DFT results

According to PET-OMAD-S (machine-learned potential), BaIKSe (space group P4/mmm) (remark: without LO-TO splitting) has a highest Γ-point phonon frequency of 148 cm-1.
At the DFT (PBEsol) level, Al2Se5 (space group I4/m) (+1% strain applied along the [100] axis) (remark: without LO-TO splitting) shows a highest Γ-point phonon frequency of 400 cm-1.
At the HSE06 hybrid DFT level, InMgRh2 (space group P4/mmm) (remark: without LO-TO splitting) shows a highest Γ-point phonon frequency of 288 cm-1.
At the PET-OMat-S (machine-learned potential) level, NbSi4GeC4 (space group Cm) (remark: without LO-TO splitting) shows a highest Γ-point phonon frequency of 779 cm-1.
At the PET-OMAD-S (machine-learned potential) level, Cu2Ta (space group Immm) (remark: without LO-TO splitting) shows a highest Γ-point phonon frequency of 208 cm-1.
According to r2SCAN meta-GGA, AlBP2 (space group Pmn2_1) (+1.5% strain applied along the [100] axis) (remark: without LO-TO splitting) has a highest Γ-point phonon frequency of 683 cm-1.
At the PET-OMat-S (machine-learned potential) level, AlCNb2 MAX phase (remark: without LO-TO splitting) shows a highest Γ-point phonon frequency of 626 cm-1.
At the HSE06 hybrid DFT level, IrZr2 (space group I4/mcm) (sheared by +3% between the [100] and [001] axes) (remark: without LO-TO splitting) shows a highest Γ-point phonon frequency of 207 cm-1.